DFT results

[RPBE//rev-vdW-DF2] I transfer to the surface (NbI5* → NbI4* + I*) on the Si-terminated NbSi2(10-12) slab with a preadsorbed H layer of 9.8 atoms nm⁻², 1.53 nm² cell (remark: the surface itself rearranges; the layer rearranges into a higher form than its reference, and a lower one may exist): activation barrier from the adsorbed reactant = 0.14 eV, energy of the transition state less that on the clean surface, both relative to the gas = 1.35 eV
[optB88-vdW//rev-vdW-DF2] the reaction CCHCCCHCHCC* → CCCHCHCC* + CHC* on Rh(100) (remark: the same calculation in rev-vdW-DF2 missed its lab check; the barrier may be too low, as DFT didn't follow the whole path): activation barrier from the adsorbed reactant = 1.09 eV